## TaNi3GeSi3 [Pm], +1.5% biaxial strain in the (001) plane, other dimensions held
revTPSS results
DOS near EF (about ±0.2 eV): 0.423 states/eV per atom
strain energy: 5.161 meV/atom
mean in-plane stress σ∥ (positive = tensile): 5.359 GPa

## TaTiSiGe [Pmmm, #47], uniaxially strained by +1% along [100]
DFT-PBE results
DOS near EF (about ±0.2 eV): 0.487 states/eV per atom
strain energy: 0.706 meV/atom
longitudinal stress in uniaxial tension (+) or compression (−): 1.478 GPa

## PdCo3GeSi3 [R3]
vdW-DF-C09 results
DOS near EF (about ±0.2 eV): 0.439 states/eV per atom

## Cu4PtPdCo2 [P4mm, #99], at a pressure of 5 GPa
WC results
DOS near EF (about ±0.2 eV): 0.722 states/eV per atom
near-EF spin polarization: -48.45 %
maximum site-projected spin moment: 1.729 μ_B

## SnMoS4 [C2/m, #12]
DFT-PBE results
DOS near EF (about ±0.2 eV): 0.429 states/eV per atom

## Si5C3Ge2 [Imm2, #44], uniaxially strained by +1% along [001]
GFN1-xTB (tight binding) results
remark: doubtful: it relaxed to a cell whose proportions differ from the given one's by over 8%
DOS near EF (about ±0.2 eV): 0.060 states/eV per atom
strain energy: 0.641 meV/atom
longitudinal stress in uniaxial tension (+) or compression (−): 1.343 GPa

## Co2Ni3Cu2 [R3m]
PW91 results
DOS near EF (about ±0.2 eV): 1.032 states/eV per atom
near-EF spin polarization: -65.48 %
maximum site-projected spin moment: 1.759 μ_B

## Pd [Fm-3m]
DFT-r2SCAN results
DOS near EF (about ±0.2 eV): 2.112 states/eV per atom
⟨vF⟩: 2.850 10⁵ m/s
Drude ħω_p (rms average over x, y and z): 7.109 eV
direction-averaged ρλ: 4.583 10⁻¹⁶ Ω m²
observed: plasma energy 6.5 eV (crystalline, Drude range up to 0.16 eV, damping 0.16 eV, optical)

## TiNbGe4 [F222]
DFT-PBEsol results
DOS near EF (about ±0.2 eV): 0.331 states/eV per atom

## In2B3Sb5 [Fmm2, #42], at a pressure of 0.5 GPa
r²SCAN+rVV10 results
DOS near EF (about ±0.2 eV): 0.381 states/eV per atom

## NbNiGe2Si2 [C2]
DFT-r2SCAN results
DOS near EF (about ±0.2 eV): 0.560 states/eV per atom

## Fe3Ni2Co [P3m1, #156]
DFT-PBEsol results
DOS near EF (about ±0.2 eV): 0.870 states/eV per atom
near-EF spin polarization: -57.95 %
maximum site-projected spin moment: 2.613 μ_B

## GeSc2Se2Te2, 2D sheet, both in-plane lattice constants changed by -1%
DFT (LDA) results
DOS near EF (about ±0.2 eV): 0.296 states/eV per atom

## Ni2Ge [P63/mmc, #194], at a pressure of 6 GPa
DFT-PBEsol results
DOS near EF (about ±0.2 eV): 0.587 states/eV per atom

## Co4Pd [I4/mmm, #139]
DFT-PBEsol results
remark: doubtful
DOS near EF (about ±0.2 eV): 1.083 states/eV per atom

## GeHfCSn [R3m, #160]
rev-vdW-DF2 results
DOS near EF (about ±0.2 eV): 0.379 states/eV per atom
⟨vF⟩: 7.061 10⁵ m/s

## CsCl-type ZnAu
DFT-PBEsol results
DOS near EF (about ±0.2 eV): 0.237 states/eV per atom
⟨vF⟩: 14.55 10⁵ m/s

## CeTe3, sheet, -2% biaxial strain in its plane
r²SCAN+rVV10 results
remark: doubtful
DOS near EF (about ±0.2 eV): 0.411 states/eV per atom
near-EF spin polarization: 56.64 %

## PtTiSiGe [Pmc21, #26]
DFT (LDA) results
DOS near EF (about ±0.2 eV): 0.587 states/eV per atom

## MoReSe4 [P-6m2]
DFT (LDA) results
DOS near EF (about ±0.2 eV): 0.615 states/eV per atom

## Ni2PdRuGe4 [Pm, #6], +1% biaxial strain parallel to (001)
DFT-PBEsol results
DOS near EF (about ±0.2 eV): 0.361 states/eV per atom
strain energy: 1.950 meV/atom
mean in-plane stress σ∥ (positive = tensile): 2.288 GPa

## Mo2Hf [Fd-3m, #227], uniaxially strained by -0.5% along [110]
DFT-r2SCAN results
DOS near EF (about ±0.2 eV): 0.487 states/eV per atom
strain energy: 0.316 meV/atom
longitudinal stress in uniaxial tension (+) or compression (−): -1.037 GPa

## MgSr [Pm-3m, #221]
DFT-PBEsol results
DOS near EF (about ±0.2 eV): 0.883 states/eV per atom
⟨vF⟩: 4.684 10⁵ m/s

## ordered Hf0.5Ti0.5Si2 [Amm2, #38], [100] axis strained by +1.5%, remaining dimensions unchanged
LDA (VWN) results
DOS near EF (about ±0.2 eV): 0.246 states/eV per atom

## HfMoP2 [Imm2], -2.4% uniaxial strain along [001]
DFT-PBEsol results
remark: doubtful
DOS near EF (about ±0.2 eV): 0.180 states/eV per atom

## HfZr2N3 [P-3m1]
DFT-r2SCAN results
DOS near EF (about ±0.2 eV): 0.306 states/eV per atom

## InBSb2 [R3m, #160], at a pressure of 1 GPa
r²SCAN+D3(BJ) results
DOS near EF (about ±0.2 eV): 0.152 states/eV per atom
⟨vF⟩: 4.361 10⁵ m/s

## ordered Si0.5Ge0.5 [P63/mmc, #194], at a pressure of 2 GPa
DFT-r2SCAN results
DOS near EF (about ±0.2 eV): 0.330 states/eV per atom
⟨vF⟩: 11.89 10⁵ m/s
enthalpy relative to the wurtzite phase: 394.7 meV/atom

## BiHgEu2 [Fm-3m, #225]
DFT-PBEsol results
remark: doubtful
DOS near EF (about ±0.2 eV): 0.880 states/eV per atom
near-EF spin polarization: 48.61 %

## trigonal BaSi2 [P-3m1]
DFT-PBEsol results
DOS near EF (about ±0.2 eV): 0.377 states/eV per atom

## Cu4PtLu [F-43m, #216]
DFT-PBEsol results
DOS near EF (about ±0.2 eV): 0.613 states/eV per atom

## PbGe2C [P3m1, #156], at a pressure of 1 GPa
DFT (LDA) results
DOS near EF (about ±0.2 eV): 0.460 states/eV per atom